amorphous indium zinc oxide with an atomic In:Zn ratio of 5:1, O atom (bonded to 3 In and 1 Zn; 3.86 Å from the defect) at interstitial H (charge +1; as a hydroxyl; nearest metals Zn at 2.5 Å, In at 2.6 Å, In at 2.7 Å, In at 2.9 Å and In at 3.1 Å); HSE06 on r2SCAN geometries (remark: such values missed their lab check; a learned potential made the glass); ¹⁷O NMR quadrupolar coupling parameter C_Q -3.33 MHz
In-Ga-Zn oxide (amorphous, 3:1:1 metal atomic ratio), O atom (bonded to 3 In and 1 Ga; 3.65 Å from the defect) at interstitial H (charge +1; as a hydroxyl; nearest metals Zn at 2.2 Å, In at 2.4 Å, In at 2.6 Å, Ga at 2.6 Å and In at 2.9 Å); HSE06 on r2SCAN geometries (remark: such values missed their lab check; a learned potential made the glass); ¹⁷O NMR quadrupolar coupling parameter C_Q -3.58 MHz
amorphous In-Ga oxide (In:Ga = 3:1), O atom (bonded to 1 In and 2 Ga; 2.94 Å from the defect) at an O vacancy (charge 0; the missing O was bonded to 3 In and 1 Ga; nearest metals Ga at 1.6 Å, In at 2.0 Å, In at 2.3 Å, In at 2.7 Å and Ga at 3.4 Å); HSE06 on r2SCAN geometries (remark: such values missed their lab check; a learned potential made the glass; it may ionize in a larger cell); ¹⁷O NMR quadrupolar coupling parameter C_Q 5.57 MHz
In-Ga-Zn oxide (amorphous, 3:2:1 metal atomic ratio), O atom (bonded to 2 In and 2 Zn at 1.98 to 2.21 Å), no defects, quench #6; LAK on r2SCAN geometries (remark: such values missed their lab check; a learned potential made the glass); ¹⁷O NMR quadrupolar coupling parameter C_Q -1.71 MHz
In-Ga-Zn oxide (amorphous, 4:1:1 metal atomic ratio), O atom (bonded to 2 In and 2 Zn; 2.87 Å from the defect) at an O vacancy with one H 2.6 Å away (charge -1; as H on metal; the missing O was bonded to 3 In and 1 Zn; the metals nearest to the vacant site are Ga at 1.7 Å, In at 1.7 Å, In at 2.5 Å, In at 2.9 Å and Zn at 3.2 Å); DFT (r2SCAN) (remark: such values missed their lab check; a learned potential made the glass; metals trap two of the electrons, and in HSE06 such forms are almost never as stable as charge +1); ¹⁷O NMR quadrupolar coupling parameter C_Q 2.44 MHz; EFG asymmetry parameter η 0.83
In-Ga-Zn oxide (amorphous, 1:4:1 metal atomic ratio), O atom (bonded to 2 Ga and 2 Zn; 3.05 Å from the defect) at an O vacancy holding one H (charge +1; as H on metal; the missing O was bonded to 1 In, 2 Ga and 1 Zn; nearest metals Ga at 1.8 Å, In at 2.3 Å, Ga at 2.8 Å, Zn at 2.9 Å and Zn at 3.2 Å); LAK on r2SCAN geometries (remark: such values missed their lab check; a learned potential made the glass); ¹⁷O NMR quadrupolar coupling parameter C_Q 3.93 MHz
amorphous Ga-Zn oxide (Ga:Zn = 2:1), O atom (bonded to 3 Ga; 3.86 Å from the defect) at interstitial H (charge -1; as a hydroxyl; nearest metals Ga at 2.4 Å, Zn at 2.5 Å, Zn at 2.7 Å, Ga at 3.2 Å and Ga at 3.2 Å); HSE06 on r2SCAN geometries (remark: such values missed their lab check; a learned potential made the glass; metals trap two of the electrons); ¹⁷O NMR quadrupolar coupling parameter C_Q 6.89 MHz
amorphous In-Ga-Zn oxide (In:Ga:Zn = 1:3:2), O atom (bonded to 2 In and 2 Zn; 3.82 Å from the defect) at interstitial H (charge +1; as a hydroxyl; nearest metals Ga at 2.4 Å, Ga at 2.5 Å, Ga at 2.5 Å, Zn at 2.6 Å and In at 3.1 Å); DFT (r2SCAN) (remark: such values missed their lab check; a learned potential made the glass); ¹⁷O NMR quadrupolar coupling parameter C_Q -2.13 MHz; EFG asymmetry parameter η 0.40